Formula  Space group  Case  Functional  Remark  Result
amorphous SiO₂ with 4.1 OH/nm²  -  reaction Mo(cht)(CO)3 → Mo(cht)(CO)2* + CO (Mo(cht)(CO)3 = tricarbonyl(cycloheptatriene)molybdenum) at a full inhibitor layer of acetic acid (bound by AcOH + OH* → C2H3O2* + H2O; 3.4 per nm²), less one molecule per cell,, simulation cell cross-section 1.45 nm²  rev-vdW-DF2//r²SCAN+rVV10  not checked against measurements; from a constrained structure, not a true saddle; one patch of a glass that a learned potential made; the slab has a lower form  ΔETS (vs. separated reactants) 1.59 eV; activation energy from the adsorbed state 2.29 eV; TS energy on the inhibited surface relative to that on the uninhibited surface, each at its best site 0.77 eV
first intermediate in the aqueous cleavage of the Si-N bond of Si(OH)2-NH in the ring Si(OH)2NH(SiH2NH)2 (a cluster model of silicon nitride) by acid hydrolysis with H3O⁺  -  3 further explicit waters, etchant at 1 mol/L, associative path; at this point: adduct  ωB97M-V/SMD//B3LYP-D4  -  WBI of the Si–N bond to the leaving group 0.44; central Si atomic charge (IAO) 1.81 e; intrinsic atomic orbital (IAO) charge of the departing nitrogen -0.94 e
on Ru(101̄1), the step Ru(cyclo-CCHCHCHCHCH)(a) → Ru(a) + cyclo-CCHCHCHCHCH(a)  -  -  optB88-vdW//rev-vdW-DF2  this method puts whole depositions too far uphill  energy of reaction with all species adsorbed separately -0.10 eV
gas-phase reaction GaMe2(NH2) → GaMe2 + NH2  -  -  ωB97M(2)//PBE0-D3(BJ)  not checked against measurements  bond strength as the dissociation enthalpy at T = 298 K 397.8 kJ/mol
electron-impact ion-pair formation from gas-phase HSCH₂CH₂SH giving rearranged HSCH₂CH₂S⁺ and H⁻  -  parent molecule: 1,2-ethanedithiol  ωB97M-V//ωB97X-D3(BJ)  not checked against measurements  thermochemical threshold at 0 K 9.57 eV
bare Cu(111)  -  reaction AlMe2(OiPr) → AlMe(OiPr)* + Me* (AlMe2(OiPr) = isopropoxodimethylaluminium) at a full inhibitor layer of acetic acid (bound by AcOH → C2H3O2* + ½ H2; 6.7 per nm²), 1.48 nm² cell  r²SCAN+rVV10  an unconfirmed saddle; the inhibitors move aside, over an unknown barrier  net Bader charge of the reacting Cu atom at the TS 0.19 e; net Bader charge of the reacting Al atom at the TS 2.51 e; net Bader charge of the reacting C atom at the TS -0.68 e
short-circuited NiSi₂(111)/HfO₂(111)/NiSi₂(111) capacitor with a ferroelectric Pca2_1 film and Si-terminated electrodes  -  6 cation layers thick, fluorite-type NiSi₂ strained to match the film, abrupt interfaces, single domain, polarization relative to cubic fluorite  LDA on r²SCAN+rVV10 geometries  the same calculation in HSE06 missed its lab check; the electrode is strained by up to 6.5%  EC − EF at the interface that the polarisation points away from 0.95 eV; electron barrier height for polarization directed toward the interface 1.36 eV; φBp at the interface where P points from the electrode into the film 3.37 eV; Φp (P pointing toward the interface) 2.95 eV
gas-phase reaction Y(OiPr)3 → Y(OiPr)2 + OiPr  -  -  a collision-limit estimate on r²SCAN-D4//PBE0-D3(BJ)  not checked against measurements  common logarithm of an upper bound on the high-pressure-limit rate constant in s⁻¹ at 200 °C -29.8; common logarithm of an upper bound on the high-pressure-limit rate constant in s⁻¹ at 300 °C -21.3; common logarithm of an upper bound on the high-pressure-limit rate constant in s⁻¹ at 400 °C -15.4
diamond cubic Si  Fd-3m  Sn on Si's site next to interstitial N, charge 0, spin 1/2, about Cs symmetry, nucleus: Si with 4 Si at 2.33 to 2.36 Å, 3.75 Å from the atom with the most spin, mean of 2 alike  HSE06  sensitive to the k-mesh; the isotropic part lacks core polarization  ²⁹Si A-tensor principal component of least magnitude -20.0 MHz; median-magnitude eigenvalue of A(²⁹Si) -20.9 MHz; ²⁹Si principal hyperfine coupling constant of largest magnitude -30.0 MHz
HfSiO₄  I4₁/amd  migration of the tin interstitial, path: the lowest for long-range travel along one line, charge +4  PBEsol  not checked against measurements  migration energy 1.18 eV
the aqueous cleavage of the Ge-Si bond of GeH(SiH3)2-SiH3 (a cluster model of SiGe) by HF  -  3 further explicit waters, etchant at 1 mol/L, direct path with no adduct  LC-ωPBE-D3(BJ)/SMD//B3LYP-D4  this method missed its lab check; ωB97M-V's barriers for Ge and SiGe are far above those from measured etch rates  ΔG‡ at 25 °C (maximum rise in G from the reactants or any prior minimum) 195.2 kJ/mol; decadic logarithm of the Eyring–Polanyi rate per bond in s⁻¹ at 25 °C with etchant at 1 mol dm⁻³ -21.4
amorphous Ga₂O₃  -  metal with the most spin at interstitial H (charge 0; with one electron trapped on metals)  LAK on r²SCAN geometries  not checked against measurements; a learned potential made the glass; the isotropic part lacks core polarization; such forms are almost never the stable ones; some sites may ionize in a larger cell  isotropic ⁶⁹Ga hyperfine coupling (mean over 4 sites where that is Ga) 2837 MHz; isotropic ⁶⁹Ga hyperfine coupling (lowest of 4 sites where that is Ga) 2463 MHz; isotropic ⁶⁹Ga hyperfine coupling (highest of 4 sites where that is Ga) 3368 MHz; scatter (1σ) of the isotropic ⁶⁹Ga hyperfine coupling (over 4 sites where that is Ga) 399 MHz